Computed values

polar orthorhombic (Pca21) ZrO2 with Y on 6.25% of the cation sites, compensating vacancies on 1.56% of the O sites and uncompensated vacancies on 3.12% of the O sites, stress-free, one quasi-random Zr30Y2O61 cell, single domain, axis 1 the long one and 3 along the polarization as counted from fluorite / DFT (LDA) (remark: not checked against measurements) / piezoelectric constant e33 -1.83 C/m² / piezoelectric constant e31 -0.62 C/m² / piezoelectric constant e32 -1.44 C/m² / piezoelectric constant e15 -0.05 C/m² / piezoelectric constant e24 0.77 C/m²
gaseous VI4, name: vanadium tetraiodide / ωB97M-V//ωB97X-D3(BJ) / V 3d share of the extra electron's orbital in the relaxed anion 71 % / I 5p share of the extra electron's orbital in the relaxed anion 27 % / root-mean-square radius of the extra electron's orbital in the relaxed anion 1.6 Å
a-InGaZnO$_{4}$ (low density, 5.53 g/cc), O atom (bonded to 1 Ga and 2 Zn; to 1 Ga and 3 Zn without the defect; 1.77 Å from the defect) at interstitial H (charge -1; as a hydroxyl; nearest metals Zn at 2.3 Å, Zn at 2.4 Å, Ga at 3.0 Å, In at 3.0 Å and Zn at 3.0 Å) / DFT-r2SCAN (remark: such values missed their lab check; a learned potential made the glass; metals trap two of the electrons, and in HSE06 such forms are almost never as stable as charge +1; includes a lasting rearrangement of the glass; the sign means little, as η is near 1) / quadrupole coupling C_Q of ¹⁷O -3.95 MHz / field-gradient asymmetry η 0.95
wurtzite AlN with 33.3% Dy on the cation sublattice, zero pressure, single Al$_{32}$Dy$_{16}$N$_{48}$ SQS realization, lowest switching path found with all atoms free to move independently, 48 f.u. / r²SCAN+rVV10 (remark: not checked against measurements) / switching barrier 31.7 meV per formula unit
non-crystalline In–Ga–Zn oxide with [In]:[Ga]:[Zn] = 5:1:6, 6 Ga atoms, defect-free quenched configuration #4 / HSE06 on r²SCAN geometries (remark: such values missed their lab check; a learned potential made the glass) / mean size of the quadrupole coupling C_Q of ⁷¹Ga (over all) 16.5 MHz / mean size of the quadrupole coupling C_Q of ⁷¹Ga (over the 5 bonded to 4 O) 17.7 MHz
Mo2N [I41/amd], free-standing 0.75 nm thick (101) film, 12 atomic layers, both faces Mo-terminated and cut 0.94 Å above the next Mo/N layer, 300 K, current along [1-1-1] / PBEsol on rescaled r²SCAN geometries (remark: not checked against measurements) / ballistic conductance per width 5.45 G₀/nm / ballistic conductance per cross-sectional area 0.567 ×10¹⁵ S/m² / ratio to the bulk's ballistic conductance per area 0.615 / ratio to the bulk's conductivity (at the same constant relaxation time) 0.363
non-crystalline Al$_{2}$O$_{3}$ with 7.2 surface OH groups per square nanometer, reaction O-H* + MoO2Cl2 → O-MoO2Cl* + HCl at a full inhibitor layer of methanethiol (bound by MeSH + OH* → CH3S* + H2O; 4.5 per nm²), 1.11 nm² surface unit cell / r²SCAN+rVV10 (remark: one patch of a glass that a learned potential made; the slab has a lower form) / Bader charge of the reacting O atom at the transition state -1.30 e / Bader charge of the reacting H atom at the transition state 0.56 e / Bader charge of the reacting Mo atom at the transition state 2.54 e / Bader charge of the reacting Cl atom at the transition state -0.62 e
cubic InP [F$\bar{4}$3m], pair made of a P vacancy and As incorporated on the P sublattice, at the lowest point of the migration energy curve / DFT-PBEsol (remark: a rival form or path lies close; the same calculation in r2SCAN missed its lab check) / lowest principal value of the elastic dipole (positive if it expands the crystal) (charge +1, Fermi level at the valence band top) -6.2 eV / middle principal value of the elastic dipole (positive if it expands the crystal) (charge +1, Fermi level at the valence band top) -1.0 eV / highest principal value of the elastic dipole (positive if it expands the crystal) (charge +1, Fermi level at the valence band top) 0.4 eV
gaseous GaF(OH)2, name: fluorodihydroxogallium / ωB97X-D3(BJ) / zero-point energy 0.803 eV / lowest harmonic wavenumber 172 cm-1 / highest harmonic wavenumber 3900 cm-1
amorphous In-Ga-Zn oxide (In:Ga:Zn = 2:1:1), Zn atom (bonded to 4 O at 1.89 to 2.13 Å), defect-free, quenched sample 2 / HSE06 on r²SCAN geometries (remark: such values missed their lab check; a learned potential made the glass) / quadrupole coupling C_Q of ⁶⁷Zn 29.8 MHz
substitutional defect Mo_Si in an unsupported MoSi$_{2}$N$_{4}$ sheet one monolayer thick / rev-vdW-DF2 (remark: not checked against measurements) / formation energy when neutral (from bcc Mo and diamond-structure Si) 4.57 eV
silanol-terminated alpha-cristobalite SiO$_{2}$ (101) surface, 4.9 OH nm⁻², all single silanols, etch step (*CH2)2(*O)SiF + HF(g) + HF(g) → (*CH2)(*O)SiF2 + *CH3 + HF(g) (HF breaking the Si-C back bond, with a second HF as the proton's relay; CH2 in place of two of the site's O neighbours), surface unit cell of 1.63 nm² / r²SCAN+rVV10 / Bader charge of the reacting Si atom at the transition state 3.19 e / Bader charge of the reacting C atom at the transition state -1.43 e
the reaction 2 Ir(CH2CHCH2)(CO)3(g) + 9 AlH(CH3)2(g) → Ir2Al9(s) + 12 C2H2(g) + 6 CO(g) + 49/2 H2(g) / ωB97M-V with measured sublimation enthalpies and rev-vdW-DF2's formation energy of the solid (remark: this method missed its lab check) / reaction enthalpy at 298 K 25.79 eV
regular Sn-Al bond with added H near the interface of amorphous Al2O3 on SnO(001), z = 0.7 Å into SnO, with z = 0 at interface 1 / r²SCAN+rVV10 (remark: one site in one model; shallow levels aren't counted; the passivant doesn't stay bonded at the defect; the defect moves or rebonds away from this site) / stable charge across the gap of SnO 1 e
TaI$_{3}$ adsorbate on an ε-TaN(10$\bar{1}$1) slab with N termination / rev-vdW-DF2 (remark: some starts fell apart, so it may be short-lived) / zero-point energy change on adsorption 0.02 eV / net Bader charge on the adsorbate -0.13 e / work function change on adsorption (one adsorbate per 1.12 nm²) -0.17 eV / highest harmonic wavenumber of the adsorbate 190 cm-1
non-crystalline In–Ga–Zn oxide with [In]:[Ga]:[Zn] = 2:1:2, O atom (bonded to 1 In, 1 Ga and 1 Zn; 3.11 Å from the defect) at an O vacancy (charge 0; the missing O was bonded to 2 In and 2 Zn; nearest metals Zn at 1.8 Å, In at 1.9 Å, Zn at 2.2 Å, In at 2.5 Å and In at 2.9 Å) / DFT-r2SCAN (remark: not checked against measurements; a learned potential made the glass; it may ionize in a larger cell; with the core hole its sign may differ) / initial-state O 1s binding-energy shift (relative to its element's mean in the defect-free film) 0.22 eV / initial-state O 1s binding-energy shift (relative to the same atom without the defect) 0.15 eV
layered hexagonal Al$_{0.75}$Sc$_{0.25}$N alloyed with Gd (12.5% of the cation sublattice), flat layers imposed, cell and ions relaxed to zero stress, single Al$_{30}$Sc$_{12}$Gd$_{6}$N$_{48}$ SQS cell / DFT-PBEsol (remark: not checked against measurements) / lattice constant a 3.495 Å / lattice constant c 4.385 Å
amorphous indium gallium oxide (1:2 In:Ga) with one O replaced by N, O site originally coordinated by three Ga at 1.88, 1.91 and 1.95 Å, Fermi level at the CBM, relative to ½N$_{2}$ and ½O$_{2}$ / HISS (remark: a learned potential made the glass; not checked against measurements, and a related check on crystals missed; a single hole may be bound too weakly; one site in one model) / formation energy (charge 0) 4.45 eV
removal of NH$_{3}$ from gaseous Fe(CO)$_{3}$(NH$_{3}$) to leave Fe(CO)$_{3}$ / PBE0-D3(BJ)//ωB97X-D3(BJ) (remark: not checked against measurements) / bond dissociation energy at 0 K 1.24 eV
gas-phase dissociative ionization e⁻ + GaH2Et → GaHEt⁺ + H + 2 e⁻ / PBE0-D3(BJ)//ωB97X-D3(BJ) (remark: not checked against measurements) / thermochemical threshold energy at 0 K 9.59 eV
non-crystalline In–Ga–Zn oxide with [In]:[Ga]:[Zn] = 2:2:1, Zn atom (bonded to 4 O at 1.95 to 2.04 Å), defect-free quenched configuration #4 / DFT-r2SCAN (remark: such values missed their lab check; a learned potential made the glass) / quadrupole coupling C_Q of ⁶⁷Zn -4.4 MHz / field-gradient asymmetry η 0.81
formation of the AsCl$_{2}$⁺/SH⁻ ion pair in electron collisions with free AsCl$_{2}$(SH) molecules / ωB97M-V//ωB97X-D3(BJ) (remark: not checked against measurements) / thermochemical threshold energy at 0 K 8.80 eV
third saddle point along the reaction coordinate for Si–O cleavage by H$_{2}$PO$_{4}$⁻ in water (SiO$_{2}$ modeled as a Si(OH)$_{2}$F-OSiH$_{3}$ cluster), 3 further explicit waters, etchant at 1 mol/L, associative path; at this point: Si-O breaks / B3LYP-D4/C-PCM / Si-O distance (bond to the leaving group) 2.281 Å / magnitude of the imaginary frequency 135 cm-1
amorphous indium zinc oxide (1:1 In:Zn) with one O replaced by Cl, charge +1, as a chloride ion, with Cl bonded to Zn at 2.33 Å, In at 2.50 Å, In at 2.58 Å / DFT-r2SCAN (remark: a learned potential made the glass) / highest harmonic wavenumber of the defect's atoms, with the host held 316 cm-1 / Bader charge of that Cl -0.65 e